DFT results

When HgO (space group Pm-3m) (lattice fixed to that of CdO) is calculated with r2SCAN meta-GGA, the average DOS within approximately ±0.2 eV of the Fermi level is 0.422 states/eV per atom and the Fermi-surface average of v<sub>F</sub> is 1.957 10⁵ m/s.
We ran DFT-LDA on 1T-PdSe<sub>2</sub> (space group P-3m1) and found that its average DOS within approximately ±0.2 eV of the Fermi level is 0.404 states/eV per atom and its Fermi-surface average of v<sub>F</sub> is 5.782 10⁵ m/s.
When MnCo2Pb (space group Fm-3m) (on the lattice of MnCo2Sn) is calculated with rSCAN, the average DOS within approximately ±0.2 eV of the Fermi level is 0.411 states/eV per atom, the Fermi-surface average of v<sub>F</sub> is 5.326 10⁵ m/s, the spin polarisation in the vicinity of the Fermi level is 16.99 % and the maximum spin magnetic moment on a single atom is 3.460 μ_B.
When Ta<sub>2</sub>WCo<sub>5</sub> (space group Pmmm) (pressure: 12 GPa) is calculated with r2SCAN meta-GGA, the average DOS within approximately ±0.2 eV of the Fermi level is 0.811 states/eV per atom.
When Co<sub>7</sub>Ni (space group I4/mmm) (lattice fixed to that of Co<sub>7</sub>Ir) is calculated with r2SCAN meta-GGA, the average DOS within approximately ±0.2 eV of the Fermi level is 0.923 states/eV per atom, the spin polarisation in the vicinity of the Fermi level is -69.78 % and the maximum spin magnetic moment on a single atom is 2.045 μ_B.
When HfAuAg (space group I4mm) is calculated with PBEsol+SOC, the average DOS within approximately ±0.2 eV of the Fermi level is 0.508 states/eV per atom.
When In<sub>3</sub>AlAs<sub>4</sub> (space group R-3m) (lattice fixed to that of In<sub>3</sub>AlP<sub>4</sub>) is calculated with HSE06 hybrid DFT (remark: doubtful), the average DOS within approximately ±0.2 eV of the Fermi level is 0.321 states/eV per atom.
We ran DFT-LDA on Sc4InC2Pb (space group P-6m2) and found that its average DOS within approximately ±0.2 eV of the Fermi level is 0.453 states/eV per atom.
When In<sub>3</sub>Cu<sub>2</sub>Co<sub>2</sub>Sb<sub>3</sub> (space group P3m1) is calculated with WC, the average DOS within approximately ±0.2 eV of the Fermi level is 0.504 states/eV per atom.
When URhIn (space group P-62m) ((0001) biaxial strain, ε = +1.5%) is calculated with DFT (PBEsol), the average DOS within approximately ±0.2 eV of the Fermi level is 2.163 states/eV per atom, the spin polarisation in the vicinity of the Fermi level is 58.11 %, the maximum spin magnetic moment on a single atom is 1.683 μ_B, the E(ε) − E(0) is 2.773 meV/atom and the mean biaxial stress (tension positive) is 0.989 GPa.
When Pt3Cu5 (space group Cmmm) is calculated with r2SCAN+SOC, the average DOS within approximately ±0.2 eV of the Fermi level is 0.554 states/eV per atom.
We ran r2SCAN+SOC on L10 VRh (+2% strain along the [100] axis, no transverse cell relaxation) and found that its average DOS within approximately ±0.2 eV of the Fermi level is 1.079 states/eV per atom, its Fermi-surface average of v<sub>F</sub> is 4.361 10⁵ m/s, its E(ε) − E(0) is 6.808 meV/atom and its uniaxial stress (tension positive) is 7.925 GPa.